{"formula": "bare Mo(110) substrate", "case": "ordered monolayer of the carboxylic acid C12H22O2 (R-COOH → RCOO* + ½ H2, R = undec-10-enyl), areal density 4.77 nm⁻², 1-molecule supercell", "xc": "rev-vdW-DF2", "remark": "this kind of calculation missed its lab check; such changes were mostly too negative; a carboxylate has bent over, and binds through its carbon too", "work function shift ΔΦ on coating [eV]": -0.54}
{"formula": "α-Al2O3 (surface orientation (0001), no adsorbates)", "case": "ordered monolayer of the phosphonic acid C11H26NO3P (R-PO(OH)2 → RPO3H* + H*, R = 11-aminoundecyl, H* on a surface anion), areal density 2.56 nm⁻², 1-molecule supercell", "xc": "rev-vdW-DF2", "remark": "this kind of calculation missed its lab check; such changes were mostly too negative; protons moved, so the layer isn't quite the equation's product; includes a rearrangement of the surface", "WF shift vs. uncoated substrate (flat-band vacuum-level step) [eV]": -0.13}
{"formula": "bare WC(0001), ending in W", "case": "ordered monolayer of the phosphonic acid C4H11O3P (R-PO(OH)2 → RPO3H* + ½ H2, R = butyl), 4.55 molecules per nm², 1 per cell", "xc": "BEEF-vdW on rev-vdW-DF2 geometries", "remark": "this kind of calculation missed its lab check; such changes were mostly too negative", "work function shift ΔΦ on coating [eV]": -2.81}
{"formula": "clean rutile SnO2(110) slab", "case": "ordered monolayer of the phosphonic acid C7H9O3P (R-PO(OH)2 → RPO3H* + H*, R = benzyl, H* on a surface anion), areal density 3.11 nm⁻², 2-molecule supercell", "xc": "BEEF-vdW on rev-vdW-DF2 geometries", "remark": "this kind of calculation missed its lab check; sensitive to the slab's thickness; such changes were mostly too negative; a proton has passed between the heads, so the equation gives their average form", "WF shift vs. uncoated substrate (flat-band vacuum-level step) [eV]": -1.47}
{"formula": "unfunctionalized TiN(100)", "case": "ordered monolayer of the carboxylic acid C12H24O3 (R-COOH → RCOO* + ½ H2, R = 11-hydroxyundecyl), areal density 3.2 nm⁻², 2-molecule supercell", "xc": "rev-vdW-DF2", "remark": "this kind of calculation missed its lab check; such changes were mostly too negative", "work function shift ΔΦ on coating [eV]": -0.07}
{"formula": "clean rutile GeO2(110) slab", "case": "ordered monolayer of the alcohol C4H10O (R-OH → RO* + H*, R = butyl, H* on a surface anion), areal density 4.2 nm⁻², 3-molecule supercell", "xc": "rev-vdW-DF2", "remark": "this kind of calculation missed its lab check; sensitive to the slab's thickness; such changes were mostly too negative; protons moved, so the layer isn't quite the equation's product", "WF shift vs. uncoated substrate (flat-band vacuum-level step) [eV]": -2.22}
{"formula": "bare Ni(111) substrate", "case": "ordered monolayer of the phosphonic acid C11H25O3P (R-PO(OH)2 → RPO3H* + ½ H2, R = undecyl), areal density 4.81 nm⁻², 1-molecule supercell", "xc": "BEEF-vdW on rev-vdW-DF2 geometries", "remark": "this kind of calculation missed its lab check; such changes were mostly too negative", "work function shift ΔΦ on coating [eV]": -1.13}
{"formula": "bare MgO(100)", "case": "ordered monolayer of the carboxylic acid C11H5F17O2 (R-COOH → RCOO* + H*, R = 1H,1H,2H,2H-perfluorodecyl, H* on a surface anion), 3.79 molecules per nm², 2 per cell", "xc": "r2SCAN+rVV10 on rev-vdW-DF2 geometries", "remark": "this kind of calculation missed its lab check; such changes were mostly too negative", "WF shift vs. uncoated substrate (flat-band vacuum-level step) [eV]": 2.93}
{"formula": "bare Rh(111) substrate", "case": "ordered monolayer of the sulfonic acid C6H6O3S (R-SO3H → RSO3* + ½ H2, R = phenyl), areal density 4.6 nm⁻², 2-molecule supercell", "xc": "rev-vdW-DF2", "remark": "this kind of calculation missed its lab check; such changes were mostly too negative", "work function shift ΔΦ on coating [eV]": -2.78}
{"formula": "bare Ir(111) substrate", "case": "ordered monolayer of the alcohol C10H5F17O (R-OH → RO* + ½ H2, R = 1H,1H,2H,2H-perfluorodecyl), areal density 2.62 nm⁻², 1-molecule supercell", "xc": "r2SCAN+rVV10 on rev-vdW-DF2 geometries", "remark": "this kind of calculation missed its lab check; such changes were mostly too negative", "work function shift ΔΦ on coating [eV]": -0.28}
{"formula": "bare wurtzite ZnO(10-10)", "case": "ordered monolayer of the phosphonic acid C6H6F9O3P (R-PO(OH)2 → RPO3H* + H*, R = 1H,1H,2H,2H-perfluorohexyl, H* on a surface anion), 1.99 molecules per nm², 1 per cell", "xc": "optB88-vdW on rev-vdW-DF2 geometries", "remark": "this kind of calculation missed its lab check; such changes were mostly too negative", "WF shift vs. uncoated substrate (flat-band vacuum-level step) [eV]": -0.18}
{"formula": "bare RuAl(110)", "case": "ordered monolayer of the sulfonic acid C12H26O3S (R-SO3H → RSO3* + ½ H2, R = dodecyl), 3.99 molecules per nm², 1 per cell", "xc": "rev-vdW-DF2", "remark": "this kind of calculation missed its lab check; r2SCAN+rVV10's magnetism here may be an artefact; such changes were mostly too negative", "work function shift ΔΦ on coating [eV]": -2.50}
{"formula": "bare Nb(110) substrate", "case": "ordered monolayer of the thiol C10H5F17S (R-SH → RS* + ½ H2, R = 1H,1H,2H,2H-perfluorodecyl), areal density 2.61 nm⁻², 1-molecule supercell", "xc": "rev-vdW-DF2", "remark": "this kind of calculation missed its lab check; such changes were mostly too negative", "work function shift ΔΦ on coating [eV]": -0.93}
{"formula": "bare Al(111) substrate", "case": "ordered monolayer of the phosphonic acid C12H11O3P (R-PO(OH)2 → RPO3H* + ½ H2, R = biphenyl-4-yl), areal density 4.15 nm⁻², 2-molecule supercell", "xc": "r2SCAN+rVV10 on rev-vdW-DF2 geometries", "remark": "this kind of calculation missed its lab check; such changes were mostly too negative; a thicker slab binds a little more weakly; a proton has passed between the heads, so the equation gives their average form", "work function shift ΔΦ on coating [eV]": -1.98}
{"formula": "bare Pt(111) substrate", "case": "ordered monolayer of the carboxylic acid C7HF5O2 (R-COOH → RCOO* + ½ H2, R = pentafluorophenyl), areal density 3 nm⁻², 1-molecule supercell", "xc": "optB88-vdW on rev-vdW-DF2 geometries", "remark": "this kind of calculation missed its lab check; such changes were mostly too negative; noisy by about 0.05 eV", "work function shift ΔΦ on coating [eV]": -0.38}
{"formula": "bare monoclinic HfO2(001)", "case": "ordered monolayer of the thiol C6H5F9S (R-SH → RS* + H*, R = 1H,1H,2H,2H-perfluorohexyl, H* on a surface anion), 1.9 molecules per nm², 1 per cell", "xc": "r2SCAN+rVV10 on rev-vdW-DF2 geometries", "remark": "this kind of calculation missed its lab check; such changes were mostly too negative; the surface may rebuild to a lower form; includes a rearrangement of the surface", "WF shift vs. uncoated substrate (flat-band vacuum-level step) [eV]": -0.13}